With DFT (PBE), we obtain for Sb2Al3P2As3 (R3m) a D_calc of 3.802 g/cm³, an average nearest-neighbor distance of 2.490 Å, a unit-cell parameter a of 3.993 Å, a lattice constant c of 58.01 Å and an average distance from the Sb site to its 4 nearest neighbors of 2.871 Å.
Calculations on Zr3Mo2N5 (R-3m) with PET-OMat-S (machine-learned potential) yield a VRH shear modulus G of 82.24 GPa, a modulus of elasticity (Hill average) of 222.8 GPa, a C11 of 342.0 GPa, a C12 of 223.5 GPa, a C13 of 189.2 GPa and a C33 of 418.0 GPa.
With DFT-LDA, we obtain for ST12 germanium (remark: doubtful: it includes the strain energy of another functional's geometry) a relative energy ΔE vs. the lonsdaleite-type polymorph of 91.85 meV/atom.
With PBE+U, we obtain for CoNi5O8 (F-43m) a net magnetization of 0.07 μB per atom.
Calculations on InGaN2 (I-42d) with r2SCAN meta-GGA yield a D_calc of 6.596 g/cm³, an average nearest-neighbor distance of 2.011 Å, a unit-cell parameter a of 4.777 Å, a lattice constant c of 9.380 Å and a minimum pair distance r_min around Ga sites of 1.961 Å.
With DFT (PBEsol), we obtain for a 2D sheet of PbSnGeTe4 (both in-plane lattice constants changed by -0.8%) a DOS within ~0.2 eV of E_F of 0.527 states/eV per atom, a strain energy of 0.781 meV/atom and an avg. in-plane σ_2D (tension > 0) of -0.678 N/m.
With PW91, we obtain for RhPtAl2 (P4/mmm) a DOS within ~0.2 eV of E_F of 0.396 states/eV per atom and an average v_F of 6.257 10⁵ m/s.
With PET-MAD-S 1.6 (machine-learned potential), we obtain for PdNiGeSi (Pmn2_1) ([100]–[010] shear strain: +1.5%) a strain energy of 0.783 meV/atom and a shearing stress of 1.208 GPa.
Calculations on TaTiO4 (Cmmm) with DFT (PBE) yield a net magnetization of 0.12 μB per atom.
Calculations on tetranickel nitride (P-43m) with revTPSS yield a DOS within ~0.2 eV of E_F of 0.921 states/eV per atom.
Calculations on InGa2AlP4 (Cm) ((010)-plane biaxial strain: -1%) with GFN1-xTB (tight binding) yield a volume per atom of 22.6 Å^3/atom.
Calculations on Si2GeSn (P3m1) (+0.5% uniaxial strain parallel to [0001]) with r2SCAN meta-GGA yield a unit-cell parameter a of 4.070 Å, a lattice constant c of 13.53 Å, a D_calc of 4.236 g/cm³, an average nearest-neighbor distance of 2.473 Å, a shortest bond length from Ge to its first coordination sphere of 2.452 Å and a distance from germanium to the furthest atom in its first coordination sphere of 2.565 Å.
With DFT-LDA, we obtain for NbWSe3Te (P3m1) ((0001)-plane biaxial strain: +0.75%) a DOS within ~0.2 eV of E_F of 0.623 states/eV per atom.
With optB88-vdW, we obtain for W2SSe3 (P3m1) a volume per atom of 20.5 Å^3/atom.
Calculations on Hf2Mo2CN (Cmmm) (+3% biaxial strain in the (010) plane) with r2SCAN meta-GGA yield a DOS within ~0.2 eV of E_F of 0.622 states/eV per atom.
Calculations on Fe5Ni (Cmmm) (+1% uniaxial strain parallel to [100]) with EAM (force field) yield a strain energy of 0.461 meV/atom and a uniaxial stress (+ tensile, − compressive) of 1.312 GPa.